formula	symmetry	system	method	remark	result
ordered CaTe0.5Se0.25S0.25	P2/m, monoclinic	-	r²SCAN+rVV10	-	mean phonon frequency (Ca) 171 cm-1; mean phonon frequency (Te) 100 cm-1; mean phonon frequency (Se) 126 cm-1; mean phonon frequency (S) 187 cm-1
TlErSe2	R-3m	at 300 K	r²SCAN+rVV10	-	frequency below which heat is carried (50%) 38 cm-1; frequency below which heat is carried (90%) 144 cm-1
In4P6N12S	Cm, monoclinic	p-type carriers	HSE06 + SOC	-	highest power factor over relaxation time (300 K) 9.5 ×10¹⁰ W/(m K² s); highest power factor over relaxation time (600 K) 14 ×10¹⁰ W/(m K² s); highest power factor over relaxation time (900 K) 13 ×10¹⁰ W/(m K² s)
YCuOTe	P4/nmm, tetragonal	-	DFT-r2SCAN	-	electron Frohlich coupling 1.65; electron polaron binding 57 meV; electron polaron mass 1.5 m_e; hole Frohlich coupling 1.42; hole polaron binding 49 meV; hole polaron mass 0.66 m_e
Sr3Mn2O6	I4/mmm, tetragonal	at 600 K	r²SCAN+U	-	frequency below which heat is carried in 100 nm grains (50%) 96 cm-1; frequency below which heat is carried in 100 nm grains (90%) 358 cm-1
Ga2TiO5	Cmcm	holes	HSE06 + SOC	-	highest power factor over relaxation time (300 K) 16 ×10¹⁰ W/(m K² s); highest power factor over relaxation time (600 K) 37 ×10¹⁰ W/(m K² s); highest power factor over relaxation time (900 K) 51 ×10¹⁰ W/(m K² s)
β′-As2Te3	P2_1/m, monoclinic	n-type carriers	r²SCAN + SOC	The undoped crystal's own electrons and holes change the coefficient by 10 μV/K or more up to 10¹⁹ per cm³ at 600 K and up to 10²⁰ at 900 K, and the second set's often at heavier doping and lower temperature too. Those values hang on the gap, and on giving electrons and holes the same relaxation time. r2SCAN usually makes a gap too narrow. In the DFT code and without spin-orbit coupling, HSE06 gives these bands a gap of 0.62 eV	Seebeck coefficient at 300 K (doping 1e+18 per cm³) -402 μV/K; Seebeck coefficient at 300 K (doping 1e+19 per cm³) -222 μV/K; Seebeck coefficient at 300 K (doping 1e+20 per cm³) -97 μV/K; Seebeck coefficient at 300 K (doping 1e+21 per cm³) -40 μV/K
CaFe2O4-type SrY2O4	-	-	DFT-r2SCAN	-	thermal pressure at 300 K (a) 3.6 MPa/K; thermal pressure at 300 K (b) 4.0 MPa/K; thermal pressure at 300 K (c) 3.3 MPa/K
SrZrGeO5	C2/c, monoclinic	at 300 K	DFT-r2SCAN	-	frequency below which heat is carried (50%) 93 cm-1; frequency below which heat is carried (90%) 549 cm-1
SrAg2SiSeS3	P1	-	DFT-r2SCAN	-	electronic permittivity 5.96; ionic permittivity 7.05; refractive index 2.44; birefringence 0.223; reflectance below the gap 0.175; electronic polarisability 27.1 Å³ per formula unit
InSiTe	R-3m	holes	r²SCAN + SOC	The undoped crystal's own electrons and holes change the coefficient by 10 μV/K or more up to 10¹⁸ per cm³ at 600 K and up to 10¹⁹ at 900 K, and the second set's often at heavier doping and lower temperature too. Those values, of which some even have their sign reversed, hang on the gap, and on giving electrons and holes the same relaxation time. r2SCAN usually makes a gap too narrow. HSE06 gives these bands a gap of 0.78 eV	Seebeck coefficient at 600 K (doping 1e+18 per cm³) 421 μV/K; Seebeck coefficient at 600 K (doping 1e+19 per cm³) 278 μV/K; Seebeck coefficient at 600 K (doping 1e+20 per cm³) 114 μV/K
AsP5	Cm, monoclinic	-	r²SCAN+rVV10 and r²SCAN	signs depend on the cell's orientation	piezoelectric stress coefficient (e31) -0.04 C/m²; piezoelectric stress coefficient (e32) 0.11 C/m²; piezoelectric stress coefficient (e33) 0.08 C/m²; piezoelectric stress coefficient (e35) 0.00 C/m²
BaCa2MgSi2O8	P-3, trigonal	-	DFT-r2SCAN	-	highest mode slope 5.8 cm-1/GPa; highest mode Gruneisen parameter 0.67; least Gruneisen parameter of modes from 50 cm-1 0.39; bulk modulus 115 GPa
MgTa2O6	P4_2/mnm, tetragonal	at 600 K	DFT-r2SCAN	-	frequency below which heat is carried (50%) 72 cm-1; frequency below which heat is carried (90%) 271 cm-1
CaIn2SnO6	R3	-	DFT-r2SCAN	-	electron Frohlich coupling 1.16; electron polaron binding 81 meV; electron polaron mass 0.33 m_e; hole Frohlich coupling 5.36; hole polaron binding 397 meV; mean longitudinal polar phonon 69 meV
ordered MgSe0.5S0.5	P-4m2, tetragonal	-	DFT-r2SCAN	-	rms displacement at 298 K (Mg, c) 0.118 Å; rms displacement at 298 K (Mg, perpendicular to c) 0.117 Å; rms displacement at 298 K (Se, c) 0.111 Å; rms displacement at 298 K (Se, perpendicular to c) 0.110 Å; rms displacement at 298 K (S, c) 0.111 Å; rms displacement at 298 K (S, perpendicular to c) 0.109 Å
alpha-Ga4GeO8	C2/m	at 600 K	DFT-r2SCAN	-	cubic forces at classical thermal displacements percent of harmonic 19; four phonon percent of heat carrying phonons scattering 9; tunnelling percent of conductivity 9
LuY7O12	I2_12_12_1, orthorhombic	at 300 K	DFT-r2SCAN	-	median free path (heat carriers) 140 nm; median speed (heat carriers) 3.3 km/s; median lifetime (heat carriers) 34 ps
Tb2SnS5	Pbam, orthorhombic	-	DFT-HSE06	-	undoped Seebeck coefficient (600 K) -551 μV/K; undoped Seebeck coefficient (900 K) -428 μV/K
SrMgZnF6	P-31c, trigonal	p-type carriers	r²SCAN + SOC	The holes are so heavy that they may hop rather than move in bands, which the calculation assumes	Seebeck coefficient at 600 K (doping 1e+18 per cm³) 885 μV/K; Seebeck coefficient at 600 K (doping 1e+19 per cm³) 687 μV/K; Seebeck coefficient at 600 K (doping 1e+20 per cm³) 488 μV/K; Seebeck coefficient at 600 K (doping 1e+21 per cm³) 290 μV/K
Ba3Si4P6	P2_1/m, monoclinic	p-type carriers	HSE06 + SOC	-	Seebeck coefficient at 900 K (doping 1e+18 per cm³) 592 μV/K; Seebeck coefficient at 900 K (doping 1e+19 per cm³) 418 μV/K; Seebeck coefficient at 900 K (doping 1e+20 per cm³) 235 μV/K; Seebeck coefficient at 900 K (doping 1e+21 per cm³) 95 μV/K
SrRu2O6	P-31m	at 300 K	DFT-r2SCAN	-	median free path (heat carriers) 22 nm; median speed (heat carriers) 2.6 km/s; median lifetime (heat carriers) 8.9 ps
Mg2Ga2Se3S2	P-3m1	-	r²SCAN and r²SCAN+rVV10	-	electronic permittivity 5.84; ionic permittivity 4.35; refractive index 2.42; birefringence 0.083; reflectance below the gap 0.172; electronic polarisability 29.2 Å³ per formula unit
Sr4Mg3F14	P-62m, hexagonal	p-type carriers	HSE06 + SOC	The holes are so heavy that they may hop rather than move in bands, which the calculation assumes	Seebeck coefficient at 600 K (doping 1e+18 per cm³) 840 μV/K; Seebeck coefficient at 600 K (doping 1e+19 per cm³) 641 μV/K; Seebeck coefficient at 600 K (doping 1e+20 per cm³) 444 μV/K; Seebeck coefficient at 600 K (doping 1e+21 per cm³) 250 μV/K
Sr6ScGa(BO3)6	R-3, rhombohedral	n-type carriers	r²SCAN + SOC	The electrons are so heavy that they may hop rather than move in bands, which the calculation assumes	Seebeck coefficient at 900 K (doping 1e+18 per cm³) -837 μV/K; Seebeck coefficient at 900 K (doping 1e+19 per cm³) -640 μV/K; Seebeck coefficient at 900 K (doping 1e+20 per cm³) -442 μV/K; Seebeck coefficient at 900 K (doping 1e+21 per cm³) -242 μV/K
Mg4ZnSe5	R3m	electrons	HSE06 + SOC	-	Seebeck coefficient at 300 K (doping 1e+18 per cm³) -288 μV/K; Seebeck coefficient at 300 K (doping 1e+19 per cm³) -117 μV/K; Seebeck coefficient at 300 K (doping 1e+20 per cm³) -29 μV/K
thortveitite-type Y2Si2O7	-	p-type carriers	r²SCAN + SOC	-	Seebeck coefficient at 300 K (doping 1e+18 per cm³) 688 μV/K; Seebeck coefficient at 300 K (doping 1e+19 per cm³) 490 μV/K; Seebeck coefficient at 300 K (doping 1e+20 per cm³) 297 μV/K; Seebeck coefficient at 300 K (doping 1e+21 per cm³) 132 μV/K
Ba2MgAsP	Cmc21	at 600 K	r²SCAN+rVV10	-	lattice thermal conductivity within one 100 nm grain (a) 1.4 W/(m K); lattice thermal conductivity within one 100 nm grain (b) 0.63 W/(m K); lattice thermal conductivity within one 100 nm grain (c) 0.84 W/(m K)
WRu3	P-6m2, hexagonal	-	DFT-r2SCAN	-	mean linear thermal expansion at 300 K 6.9 ppm/K; mean linear thermal expansion from 300 to 1000 K 7.3 ppm/K; fully quasi harmonic thermal expansion at 300 K 7.2 ppm/K; electrons part of thermal expansion 0.1 ppm/K; mean Gruneisen parameter at 300 K 2.35; thermal pressure at 300 K 6.7 MPa/K
ordered Hg0.5Zn0.5S	Pna2_1, orthorhombic	-	DFT-r2SCAN	-	powder d 19.9 pm/V; largest d with pump and harmonic polarised alike 37.8 pm/V; Miller ratio 0.101 pm/V
Li2In2SiS6	Cc, monoclinic	n-type carriers	r²SCAN + SOC	-	highest power factor over relaxation time (300 K) 2.6 ×10¹⁰ W/(m K² s); highest power factor over relaxation time (600 K) 7.0 ×10¹⁰ W/(m K² s); highest power factor over relaxation time (900 K) 11 ×10¹⁰ W/(m K² s)
DyCoC2	Amm2, orthorhombic	-	DFT-r2SCAN	-	plasma energy (a) 2.4 eV; plasma energy (b) 2.0 eV; plasma energy (c) 2.1 eV